Calculated properties

LuSn2, (001) thin film, with a thickness of about 8 Å by DFT (r2SCAN) => density of states within about 0.2 eV of the Fermi level 0.453 states/eV per atom
Mg2La3Pt2AuIn(010) surface [#38], film thickness 13.2 Å by DFT (PBEsol) => density of states within about 0.2 eV of the Fermi level 0.848 states/eV per atom
VPt2S4Te2 [C2/m], sheet, 2 layers by DFT (LDA) => density of states within about 0.2 eV of the Fermi level 0.297 states/eV per atom, largest spin moment on one atom 1.082 μB
Fe2Al, (0001) thin film, ~10 Å slab cut parallel to {111} of the cubic parent structure, with Co occupying the outermost Fe sites by hybrid DFT (HSE06) => density of states within about 0.2 eV of the Fermi level 0.309 states/eV per atom, spin polarisation near the Fermi level 1.86 %, largest spin moment on one atom 2.955 μB
TaMoS2Se2 [#10], 2D sheet, 1-layer-thick film by rVV10 => density of states within about 0.2 eV of the Fermi level 0.577 states/eV per atom
VTaCSe2 [#156], 2D sheet, thickness of 2 layers by DFT (LDA) => density of states within about 0.2 eV of the Fermi level 0.225 states/eV per atom
Pt2AgCu4(11-20) surface [#160], film thickness 5.4 Å by BEEF-vdW => density of states within about 0.2 eV of the Fermi level 0.394 states/eV per atom
Mg2Sc2Zr, (001) thin film, ~11 Å thick, indexed on the ordered crystal's axes by DFT (PBEsol) => density of states within about 0.2 eV of the Fermi level 1.147 states/eV per atom
PtPdCu2 [Fm-3m], (110) surface, 8.4 Å film by r²SCAN+SOC (remark: doubtful) => density of states within about 0.2 eV of the Fermi level 1.143 states/eV per atom
MnCoNiSe3 [P21/m], sheet, 1 layer by r²SCAN+rVV10 (remark: doubtful) => density of states within about 0.2 eV of the Fermi level 0.459 states/eV per atom, spin polarisation near the Fermi level 52.49 %, largest spin moment on one atom 3.795 μB
full-Heusler TiRu2Ge(110) surface, film thickness 10.6 Å by DFT (r2SCAN) => density of states within about 0.2 eV of the Fermi level 0.423 states/eV per atom
ordered InP0.5Sb0.5(10-10) surface [#164], film thickness 3.4 Å by DFT (PBEsol) (remark: doubtful) => density of states within about 0.2 eV of the Fermi level 0.388 states/eV per atom
Au3Cu3Ga [P63/m], (0001) surface, 11.2 Å film by BLYP => density of states within about 0.2 eV of the Fermi level 0.333 states/eV per atom
Au4InSnSb2 [I4/mmm], (100) surface, 8.5 Å film by MS-B86bl (remark: doubtful) => density of states within about 0.2 eV of the Fermi level 0.410 states/eV per atom
Y2IrNi(110) surface [#38], film thickness 8.4 Å by DFT (PBEsol) => density of states within about 0.2 eV of the Fermi level 0.527 states/eV per atom
HfZrMoZn [#99] by HSE12+SOC => density of states within about 0.2 eV of the Fermi level 0.686 states/eV per atom, mean Fermi velocity 4.664 10⁵ m/s
IrPdSi2 [#26] by vdW-DF => density of states within about 0.2 eV of the Fermi level 0.217 states/eV per atom
GdAl2Si2 [#164] by EV93 => density of states within about 0.2 eV of the Fermi level 0.381 states/eV per atom, spin polarisation near the Fermi level -9.59 %, largest spin moment on one atom 6.782 μB
Ta2WCu, (110) thin film, with a thickness of about 9 Å by DFT (r2SCAN) => density of states within about 0.2 eV of the Fermi level 0.774 states/eV per atom
PtAg2 [P-3m1], (10-11) surface, 11.4 Å film by HISS => density of states within about 0.2 eV of the Fermi level 0.271 states/eV per atom
Ti3WRu4(11-20) surface [#166], film thickness 4.3 Å by DFT (r2SCAN) => density of states within about 0.2 eV of the Fermi level 0.746 states/eV per atom
NiCu4Al5(110) surface [#123], film thickness 8.3 Å by DFT (LDA) => density of states within about 0.2 eV of the Fermi level 0.285 states/eV per atom
Y4CuZn2Ga [#166] by DFT (r2SCAN) => density of states within about 0.2 eV of the Fermi level 0.775 states/eV per atom
CrGe2(001) surface [#62], film thickness 8.2 Å by HSE12 => density of states within about 0.2 eV of the Fermi level 0.284 states/eV per atom, spin polarisation near the Fermi level -2.72 %, largest spin moment on one atom 3.614 μB